Simulation summary

Crystal & System & Theory & Remark & log10 θ$_{eq}$ of the intact molecule at 250 °C, neglecting reactions \\
\hline
methylated amorphous SiO2 (a model of SiOCH), with 2.8 Si-CH3 and 1.4 OH per nm², carrying the product of O-H* + Ru(dmbd)(CO)3 → O-Ru(CO)3(dmbd·H)* & H2 adsorbed, 1.45 nm² slab cell, gas phase at 10 Pa & transition-state theory on r2SCAN+rVV10 & not checked against measurements; one patch of a glass that a learned potential made; the slab may have a lower form & -7.6 \\
bare Ru(0001) & (benzene)(1,3-cyclohexadiene)ruthenium adsorbed on a full inhibitor layer of butanethiol (bound by BuSH → C4H9S* + ½ H2; 5.7 per nm²), less one molecule per cell,, 1.57 nm² cell, gas at 10 Pa & transition-state theory on rev-vdW-DF2//r2SCAN+rVV10 & not checked against measurements; with estimated vibrations & -9.6 \\
OH-terminated amorphous Ta$_{2}$O$_{5}$ (4.7 OH nm⁻²) & MoF6 adsorbed, 1.27 nm² slab cell, gas phase at 10 Pa & transition-state theory on r2SCAN+rVV10 & not checked against measurements; includes a surface proton's move; one patch of a glass that a learned potential made; the slab has a lower form & 0.0 \\
clean amorphous HfO$_{2}$ & aniline adsorbed, 1.19 nm² slab cell, gas phase at 10 Pa & transition-state theory on rev-vdW-DF2//r2SCAN+rVV10 & this method missed its lab check on desorption; one patch of a glass that a learned potential made & 0.0 \\